According to r2SCAN, a LaMg₈Al₄(310) slab (I4/mmm) has a surface energy of 0.90 J/m2.